Calculated properties

formula	space group	functional	remark	result
TiTc(100) (Pm-3m)/BaAgP(10-10) (P63/mmc) interface	-	r2SCAN+rVV10	this method failed a lab check: work of separation	interface separation energy 1.96 J m-2
ZrSi2 in contact with Ge(111)	-	DFT-r2SCAN	-	interfacial energy γ 0.725 J m-2
BeF2(10-10) (P3121)/KI(110) (Fm-3m) heterojunction	-	r2SCAN+rVV10 with HSE06 band edges	-	valence band offset (BeF2 relative to KI) -4.90 eV; conduction band offset (BeF2 relative to KI) 1.46 eV
Si/Si1−xGex (x = 0.78125), coherently strained to (001)-oriented Si0.6875Ge0.3125	-	HSE06 with spin–orbit coupling	-	conduction band offset (Si0.21875Ge0.78125 relative to Si) 0.483 eV; valence band offset (Si relative to Si0.21875Ge0.78125) -0.660 eV; calculated E_g(Si) 0.918 eV; calculated E_g(Si0.21875Ge0.78125) 0.741 eV
Y2Fe2C3 (yttrium iron carbide)	C2/m	DFT-r2SCAN	the crystal is unstable	energy liberated by reaction with solid Al 2.63 eV per Al atom
MgCN2(01-12) (R-3m)/BiVO4(110) (C2/c) heterojunction	-	r2SCAN+rVV10 with HSE06 band edges	-	valence band offset (MgCN2 relative to BiVO4) 0.857 eV; conduction band offset (MgCN2 relative to BiVO4) 2.74 eV
As(0001) (R-3m)/Ni3Sn4(100) (C2/m) interface	-	r2SCAN+rVV10	-	shortest distance across the interface 2.20 Å
RbO(011) (Immm)/ZnO(11-20) (P63mc) heterojunction	-	r2SCAN+rVV10 with HSE06 band edges	-	valence band offset (RbO relative to ZnO) 1.82 eV; conduction band offset (RbO relative to ZnO) 2.79 eV